(11-20) BaSrTe2 surface [R3m, rhombohedral], t_film = 11.7 Å by HISS -> E_vac − E_CBM 1.97 eV
CdHg2ZnTe4 [R3m, rhombohedral] by hybrid DFT (HSE06) -> calculated largest Eg near the Fermi energy 0.573 eV, calculated HOMO-LUMO gap 0.573 eV
TaIr3 [R-3m], (0001) surface, 17.8 Å film by r²SCAN+SOC (remark: doubtful: it includes the strain energy of another functional's geometry) -> specific surface energy 2.83 J/m²
Ta2VO6 [P4_2/mnm, tetragonal] by hybrid DFT (HSE06) (remark: not the ground state) -> calculated largest Eg near the Fermi energy 1.324 eV, calculated HOMO-LUMO gap 1.324 eV, largest single-site spin moment (m_max) 2.302 μB
Sc2ZnGa [Fm-3m, cubic] by DFT (r2SCAN) -> electronic DOS in a window of about ±0.2 eV centered on the Fermi energy 0.611 states/eV per atom, Fermi-surface average of vF 3.501 10⁵ m/s
SrNi4Ga2 [I4/mcm, tetragonal] by MACE-MPA-0 (machine-learned potential) (remark: without LO-TO splitting) -> highest Γ-point phonon frequency 232 1/cm
W3Ta2NbPt6 [C2/m, monoclinic] by DFT (r2SCAN) -> ρ_calc 19.15 g/cm3, avg. NN distance rNN 2.762 Å, cell parameter a 7.821 Å, cell parameter along the b axis 8.226 Å, cell length c 6.185 Å, conventional-cell β 108.4 °
Y6Co2Zn [Immm, orthorhombic], Hf incorporated on the Y sublattice (13-fold site), 1 of 24 replaced by optB88-vdW -> electronic DOS in a window of about ±0.4 eV centered on the Fermi energy 1.011 states/eV per atom
(001) Ta2Pt4Ni3 surface [C2/m, monoclinic], t_film = 22.6 Å by SG4 -> work function φ 4.73 eV
Pt9Sn2Bi [P4/mmm, tetragonal], neutral Sn on the Pt site (site 3 of 4), supercell size: 24 atoms, reference: pure elements by optPBE-vdW (remark: doubtful: it includes the strain energy of another functional's geometry) -> E_form 2.27 eV
BSe [Fmm2, orthorhombic], two-dimensional (2D) nanosheet, number of layers: 3 by rVV10 -> E_vac − E_CBM 3.33 eV
(100) NaO3 surface [Imm2, orthorhombic], t_film = 9.3 Å by hybrid DFT (HSE06) (remark: doubtful: it includes the strain energy of another functional's geometry) -> specific surface energy 0.23 J/m²